Simulation summary

orthorhombic AlKH2 [Cmcm, No. 63] / TASK / electron effective mass m*: 0.28 m_0
monoclinic Mn3CoFe2 [P2/m, No. 10] / DFT-LDA (remark: not the ground state; doubtful) / volume per atom: 9.8 A^3/atom
tetragonal MnCuYGe2 [I-4m2, No. 119], uniaxial [110] strain of +1.5%, laterally clamped / r2SCAN meta-GGA / average distance from each atom to its closest neighbor: 2.609 Å / shortest center-to-vertex distance in the Y coordination polyhedron: 3.126 Å / largest Y–ligand distance in the first coordination shell: 3.349 Å
tetragonal Al4GaN2Sb3 [I-4m2, No. 119] / HSE06 hybrid DFT (remark: doubtful: it relaxed to a cell whose proportions differ from the given one's by over 8%) / volume per atom: 19.5 A^3/atom
rhombohedral NbSiC2 [R3m, No. 160] / PBEsol+DMFT / highest long-lived on-site d-electron moment in the paramagnetic (PM) phase: 0.066 μB / largest unscreened (instantaneous) d-shell local moment: 1.627 μB / quasiparticle mass renormalisation: 1.059
Cs3Ag2Cl2Br3 [I4/mmm], -1% uniaxial strain along [110] / CHGNet 0.3.0 (machine-learned potential) / volume per atom: 38.8 A^3/atom
AlB2-type ZrB2, -0.8% axial strain in the [1-100] direction / r2SCAN meta-GGA / a-axis length: 3.148 Å / lattice parameter c: 3.560 Å / density: 6.108 g/cc / average distance from each atom to its closest neighbor: 2.055 Å / shortest center-to-vertex distance in the Zr coordination polyhedron: 2.542 Å / largest Zr–ligand distance in the first coordination shell: 2.549 Å; vs measured: unstrained ZrB2 (P6/mmm): density 6.08 g/cm³; unstrained ZrB2 (hexagonal, P6/mmm): a = 3.169, c = 3.53 Å
rhombohedral InAg2 [R3m, No. 160] / HSE06 hybrid DFT (remark: doubtful) / mean magnitude of the group velocity on the Fermi surface: 12.17 10⁵ m/s
D022 Al3Zr / r2SCAN meta-GGA / lowest optical phonon frequency at Γ (imaginary shown as negative): 127.8 1/cm
CsKBr2 [R-3m], at 2 GPa / r2SCAN+SOC / calculated bandgap: 5.02 eV
MgZnS2 [I-42d] / r2SCAN+D3(BJ) / highest Gamma-point phonon wavenumber of the calculated cell: 365.3 1/cm
orthorhombic In2TeS [Pmn21, No. 31] / PET-MAD-S 1.6 (machine-learned potential) (remark: doubtful: it relaxed to a cell whose proportions differ from the given one's by over 8%) / Hill-averaged shear modulus G_H: 16.36 GPa / Young's modulus (Voigt–Reuss–Hill average): 40.41 GPa / highest Gamma-point phonon wavenumber of the calculated cell: 305.5 1/cm / energy relative to the composition-weighted average of InS and InTe in their Pnnm forms: 38.74 meV atom⁻¹ / Poisson's ratio ν_H in the Hill approximation: 0.235 / polycrystalline longitudinal elastic wave velocity v_l: 2.929 km/s